First-principles data

We ran r²SCAN on a (202̄1)-oriented surface of Fe₁₁Nb₆Zr₂ (#187) and found that its surface energy per unit area is 2.55 J/m2.
When a (103)-oriented surface of Ga₂Mn₃ (#139) is calculated with r²SCAN, the surface energy per unit area is 1.35 J/m2.
When a (100)-oriented surface of HgGeSe (#11) is calculated with r2SCAN+rVV10, the surface energy per unit area is 0.37 J/m2.
We ran r²SCAN on a (001)-oriented surface of Mn₂BaSbP (#107) (remark: may be polar) and found that its surface energy per unit area is 1.10 J/m2.
When the (10-11) surface of LiAu6Sn9 (P3m1) is calculated with r²SCAN, the surface energy per unit area is 0.55 J/m2.
When a (110)-oriented surface of cubic SnCs₂Br₆ is calculated with r2SCAN+rVV10, the surface energy per unit area is 0.20 J/m2.
When a (112̄3)-oriented surface of Re₃B (#167) is calculated with r²SCAN, the surface energy per unit area is 2.57 J/m2.
We ran r²SCAN on a (101)-oriented surface of Ga₂Cr₉Si (#131) and found that its surface energy per unit area is 1.94 J/m2.
When a (102)-oriented surface of Mn₂NaNS (#99) is calculated with r²SCAN (remark: may be polar), the surface energy per unit area is 0.70 J/m2.
When a (210)-oriented surface of CuIrNb (#62) is calculated with r²SCAN, the surface energy per unit area is 1.97 J/m2.
When the (100) surface of BeAl2O4 (Fd-3m) is calculated with r²SCAN, the surface energy per unit area is 1.69 J/m2.
When a (100)-oriented surface of Ga₂BiOF₇ (#44) is calculated with r²SCAN, the surface energy per unit area is 0.41 J/m2.
We ran r²SCAN on a (210)-oriented surface of MnNb₂ (#136) and found that its surface energy per unit area is 2.48 J/m2.
We ran r2SCAN+rVV10 on the (101) surface of MnS2 (Pnnm) and found that its surface energy per unit area is 0.78 J/m2.
When a (331)-oriented surface of BiCdLi (#216) is calculated with r2SCAN+D4, the surface energy per unit area is 0.44 J/m2.
When a (101̄3)-oriented surface of Mn₃Cr₂H₅ (#164) is calculated with r²SCAN, the surface energy per unit area is 1.53 J/m2.